DFT results

Task: estimate the DFT-r2SCAN result for substitutional chlorine on the antimony site in ordered AlSb0.125As0.875 (No. 216) (chemically ordered alloy).
Answer: shortest Cl–Al separation, defect charge +1 2.52 Å, off-center distance of the Cl dopant, charge state +1 0.20 Å, shortest Cl–Al separation, defect charge 0 2.52 Å and off-center distance of the Cl dopant, charge state 0 0.24 Å

Task: estimate the DD-RSH-CAM result for chlorine at an interstitial site in ordered In0.25Al0.75P (No. 215) (chemically ordered alloy) (remark: the guest may have taken a host atom's site).
Answer: shortest Cl–Al separation, defect charge +3 2.33 Å